Simulation summary

| crystal | space group | system | theory | remark | result |
|---|---|---|---|---|---|
| tetragonal SrTiO3 | I4/mcm | Mo on Ti's site, charge +1, spin 1/2, about C1 symmetry, nucleus: O with 1 Mo at 1.89 Å, 1 Ti at 2.10 Å and 2 Sr at 2.72 to 2.73 Å, 1.89 Å from the atom with the most spin | r2SCAN on HSE06 geometries | some of the distortion may be the host's own; in a test radical the isotropic part was over 25% off the all-electron value | isotropic ¹⁷O hyperfine coupling a 2.64 MHz; axial ¹⁷O hyperfine coupling b (A∥ = a + 2b) -1.31 MHz |
| MoCl5 adsorbed on bare AlN(10-10) | - | coverage 1.08 per nm², reacted: split into MoCl4 (on Al and N) and Cl (on Al), 1 Mo-Cl bond opened | HSE06-D3//r2SCAN+rVV10 | not checked against measurements; other products may be lower | reactive adsorption energy from the gas (negative if exothermic) -7.22 eV |
| HF-mediated Si–O bond scission in the SiO2 model cluster SiF3-OSi(OH)3 in water | - | microsolvated by 2 extra waters, 1 mol/L etchant, associative route | LC-ωPBE-D3(BJ)/SMD//B3LYP-D4 | this method missed its lab check | Gibbs energy of the product complex relative to the separated reactants (25 °C) 18.4 kJ/mol |
| SiH2I2(ads) → SiHI2(ads) + H(ads) on Si-terminated CoSi2(111), acac-precovered at 3.4 nm⁻² | - | 1.49 nm² cell, acac: acetylacetonate | optB88-vdW//rev-vdW-DF2 | the same calculation in rev-vdW-DF2 missed its lab check on clean surfaces' barriers; the surface itself rearranges; the layer rearranges into a lower form than its reference; the layer has a lower arrangement that the search missed; counts from the reactant's rearranged layer; the top may be too high, as its layer is in a higher form than the reactant's | activation barrier from the adsorbed reactant 0.84 eV |